First-principles data

| Compound | Symmetry | Case | Functional | Remark | Result | observed |
|---|---|---|---|---|---|---|
| B2 GaIr | - | Ga_Ir^× defect, Ir-rich environment, 32 atoms per supercell | GGA-PBE | doubtful: it includes the strain energy of another functional's geometry | formation enthalpy 2.84 eV | - |
| Mg3SSe2 | I-4m2 | - | HSE06@PBE | - | computed minimum direct energy gap 3.739 eV | - |
| chalcopyrite copper indium sulfide (110) surface | - | 3.9-Å-thick slab | r²SCAN | - | VBM depth below vacuum 5.57 eV | CuInS2 (I-42d): ionisation energy = 5.05 eV |
| TiNiSi4 | P4/mmm | Pt substituting for Ni, 1 in 4 | r²SCAN | - | substitution energy -0.06 eV | - |
| TiTaSi4 | Amm2 | neutral Ti vacancy, 30-atom cell, from the pure elements | PET-MAD-S 1.6 (machine-learned potential) | - | formation enthalpy 2.92 eV | - |
| AlGa2InO6 | R3 | Pb_In defect, site fraction 1/4 | GGA-PBEsol | - | net spin magnetization integrated over the cell 0.925 μB; largest atomic spin magnetic moment 0.225 μB | - |
| PtS2 (platinum disulfide) | Pnnm | (001) face, 7.4-Å-thick slab | GGA-PBEsol | - | mean NN distance 2.142 Å; film thickness t from the outermost nuclear positions 5.900 Å; shortest interatomic contact 2.111 Å | - |
| WO2 | P21/c | - | GGA-PBEsol | - | density of states within about 0.4 eV of the Fermi energy 0.246 states/eV per atom | - |
| RuO2 | P42/mnm | (100) surface, 6.7 Å film | GGA-PBE | doubtful: it includes the strain energy of another functional's geometry | surface energy 1.42 J m⁻² | - |
| MoTi (010) surface | Cmmm | 9.2-Å-thick slab | DFT-LDA | - | work function 4.90 eV | - |
| NaFeF3 (sodium iron trifluoride) | Cmcm | (110) face, 12.1-Å-thick slab | GGA-PBE | - | mean NN distance 2.073 Å; film thickness t from the outermost nuclear positions 11.12 Å; shortest interatomic contact 1.901 Å | - |
| Ni (nickel) | - | (110) thin film, around 9 angstroms thick, outermost nickel swapped out for cobalt | GGA-PBEsol | - | density of states within about 0.2 eV of the Fermi energy 1.514 states/eV per atom; electron spin polarization in an energy window around EF -77.59 %; largest atomic spin magnetic moment 1.951 μB | - |
| L10 iron platinum (110) surface | P4/mmm | 9.5-Å-thick slab | GGA-PBE | - | net magnetization 1.70 μB/atom | - |
| WTeS | C2/m | 2D sheet, 1L nanosheet | rev-vdW-DF2 | - | VBM depth below vacuum 5.00 eV | - |
| CrB-type strontium monosilicide (001) surface | - | 16.2-Å-thick slab | PBE+rVV10L | - | density of states within about 0.2 eV of the Fermi energy 0.288 states/eV per atom | - |
| TiSi3C4 (11-20) surface | P3m1 | 6.3-Å-thick slab | GGA-PBEsol | - | VBM depth below vacuum 5.02 eV | - |
| InGaPAs | R3m | - | PET-OMat-S (machine-learned potential) | - | average volume per atom 25.1 Å³/atom | - |
| SnTiHf2O8 | P2 | H_O defect (site 4 of 4), site fraction 1/32 | GGA-PBE | - | a-axis lattice constant 5.585 Å; unit-cell parameter b 5.586 Å; lattice parameter c 5.958 Å; average of the 3 shortest interatomic distances from the doping site 2.184 Å; relative variation of the volume per atom 0.504 % | - |
| InAl2N3 | Cm | O substituting for N (site 2 of 6), 1 in 18 | r²SCAN | - | a-axis lattice constant 12.07 Å; unit-cell parameter b 3.224 Å; lattice parameter c 7.726 Å; average of the 4 shortest interatomic distances from the doping site 2.011 Å; relative variation of the volume per atom 0.311 % | - |
| CdZn4S4Te | Cm | - | PET-MAD-S 1.6 (machine-learned potential) | - | average volume per atom 22.4 Å³/atom | - |
| trigonal Te | P3121 | As substituting for Te, 1 in 27 | PET-MAD-S 1.6 (machine-learned potential) | - | substitution energy 0.42 eV | - |
| Al5GaAs6 | P3m1 | V_As^× defect (site 6 of 6), 36-atom cell, chemical potentials of the pure elements | GGA-PBEsol | - | formation enthalpy 3.69 eV | - |
| AlCo2Ta (110) surface | P4/mmm | 5.9-Å-thick slab | GGA-PBEsol | - | work function 4.53 eV | - |
| InNi2Sc2 (100) surface | P4/mbm | 10.6-Å-thick slab | r²SCAN | - | work function 3.26 eV | - |